First-principles data

At the r2SCAN+rVV10 level, an isolated slab with 6 metal-atom layers built from bulk P21/c HfO2 in the (100) orientation (adsorbate density 1 HF/27 Å² on each face) (remark: not checked against measurements; sensitive to the arrangement of H; the k-mesh can miss a band edge) shows an ionisation energy (mean of both faces) of 8.29 eV, a depth of the conduction band minimum below the vacuum level, averaged over both faces of 3.64 eV and a theoretical band gap (counting any surface states) of 4.66 eV.